DFT results

Formula & Symmetry & System & Functional & Remark & Result \\
\hline
hexagonal AlN & P6₃mc, #186 & cleavage fracture along a (101̄0) sheet of H_i defects, wurtzite phase, H areal density 1.62 nm⁻² (1 per 4 in-plane primitive cells), neutral supercell, cleavage plane between atomic layers separated by 1.79 Å, mixed Al/N termination on each side, H on the relaxed cleavage surface & r2SCAN meta-GGA & may depend on the slab's thickness; may be a surface state & ionisation potential of the surface with H (vacuum level minus highest occupied level) 3.89 eV \\
cubic Si & Fd3̄m, #227 & (210) surface, stepped cleavage, slab 18.2 Å thick, in-plane lattice vectors of 6.66 and 10.18 Å at 103° to each other & r2SCAN meta-GGA & may be a surface state & energy to raise an electron from the highest filled state to the vacuum level 5.20 eV \\